R-stacked bilayer of trigonal prismatic WSe2 with the top-layer anions directly above the bottom-layer metal atoms, sites lettered from the bottom, anions in capitals, in an applied vertical field D/ε0, positive upward, atoms held fixed | LDA (remark: not checked against measurements) | calculated band gap E_g under a -2 V/nm external electric field 1.300 eV | calculated band gap E_g under a -1 V/nm external electric field 1.304 eV | calculated band gap E_g under a -0.4 V/nm external electric field 1.301 eV | calculated band gap E_g under a 0 V/nm external electric field 1.298 eV | calculated band gap E_g under a 0.4 V/nm external electric field 1.293 eV | calculated band gap E_g under a 1 V/nm external electric field 1.283 eV
c-In2O3, Fe replacing In, S6-symmetric In site, charge +2, 3 unpaired electrons, no free-carrier scattering | HSE06 (partly with r2SCAN force constants) + T-matrix and Boltzmann transport (remark: the same calculation in r2SCAN missed its lab check on dopants that give free carriers; the defect's scattering is probably a little low; leaves out scattering by the defect's spin or reorientation; the change in the bonds probably reaches beyond the atoms calculated) | defect density required to reduce the lattice thermal conductivity by 10% at room temperature 9.8e+19 per cm³